Calculated properties

formula & space group & theory & theoretical least direct gap by G0W0 with spin-orbit coupling [eV] & theoretical excess of the least direct gap over the band gap by G0W0 with spin-orbit coupling [eV] \\
\hline
Ag$_{2}$HgSnSe$_{2}$S$_{2}$ & C2, No. 5 & G0W0@r2SCAN (with r2SCAN's spin-orbit coupling added) & 0.54 & 0.00 \\
Li2BaSrH6 & Fm-3m & G0W0@r2SCAN (with r2SCAN's spin-orbit coupling added) & 4.10 & 0.00 \\
AsTeSe & C2/m, No. 12 & G0W0@r2SCAN (with r2SCAN's spin-orbit coupling added) & 0.54 & 0.00 \\
Pd(OAc)2 & P2$_{1}$/m, No. 11 & G0W0@r2SCAN (with r2SCAN's spin-orbit coupling added) & 3.16 & 0.00 \\
Sr$_{3}$Se$_{2}$O$_{9}$ & P6$_{3}$/mmc, No. 194 & G0W0@r2SCAN (with r2SCAN's spin-orbit coupling added) & 4.87 & 0.00 \\
Cd2AuGaSe4 & I-42m & G0W0@r2SCAN (with r2SCAN's spin-orbit coupling added) & 0.72 & 0.00 \\
LiSiF$_{5}$ & C2/c, No. 15 & G0W0@r2SCAN & 13.58 & 0.00 \\
La$_{3}$AlO$_{6}$ & Cmc2$_{1}$, No. 36 & G0W0@r2SCAN (with r2SCAN's spin-orbit coupling added) & 7.00 & 0.12 \\
defect chalcopyrite mercury gallium telluride & I-4, No. 82 & G0W0@r2SCAN (with r2SCAN's spin-orbit coupling added) & 1.43 & 0.00 \\
tetragonal double perovskite Sr$_{2}$CaWO$_{6}$ & - & G0W0@r2SCAN (with r2SCAN's spin-orbit coupling added) & 5.15 & 0.05 \\
GeSiS$_{4}$ & I-4, No. 82 & G0W0@r2SCAN (with r2SCAN's spin-orbit coupling added) & 4.36 & 0.33 \\
spinel Lu$_{2}$CdSe$_{4}$ & - & G0W0@r2SCAN (with r2SCAN's spin-orbit coupling added) & 1.88 & 0.00 \\
CdBe$_{4}$Te$_{5}$ & I-4m2, No. 119 & G0W0@r2SCAN (with r2SCAN's spin-orbit coupling added) & 2.67 & 0.00 \\
ScSeS & P-1, No. 2 & G0W0@r2SCAN (with r2SCAN's spin-orbit coupling added) & 2.16 & 0.01 \\
Ba$_{5}$Ge$_{2}$N$_{6}$ & P2$_{1}$2$_{1}$2$_{1}$, No. 19 & G0W0@r2SCAN (with r2SCAN's spin-orbit coupling added) & 2.74 & 0.07 \\
HgBeSe2 & I-42d & G0W0@r2SCAN (with r2SCAN's spin-orbit coupling added) & 2.05 & 0.00 \\
double perovskite Ba$_{2}$YSbO$_{6}$ & - & G0W0@r2SCAN (with r2SCAN's spin-orbit coupling added) & 6.35 & 0.00 \\
K2PtC2 & P-3m1 & G0W0@r2SCAN (with r2SCAN's spin-orbit coupling added) & 1.74 & 0.04 \\
RaLaAuS3 & Cmcm & G0W0@r2SCAN (with r2SCAN's spin-orbit coupling added) & 2.71 & 0.00 \\
Ba$_{3}$In$_{2}$O$_{5}$F$_{2}$ & I4/mmm, No. 139 & G0W0@r2SCAN (with r2SCAN's spin-orbit coupling added) & 4.93 & 0.98 \\
CaInI3 & Cmcm & G0W0@r2SCAN (with r2SCAN's spin-orbit coupling added) & 4.55 & 0.15 \\
InGeO$_{3}$ & P-31m, No. 162 & G0W0@r2SCAN (with r2SCAN's spin-orbit coupling added) & 3.75 & 0.25 \\
Ag$_{2}$GaAlSe$_{4}$ & I-4, No. 82 & G0W0@r2SCAN (with r2SCAN's spin-orbit coupling added) & 2.01 & 0.00 \\
Bi$_{3}$InS$_{6}$ & R3m, No. 160 & G0W0@r2SCAN (with r2SCAN's spin-orbit coupling added) & 0.92 & 0.00 \\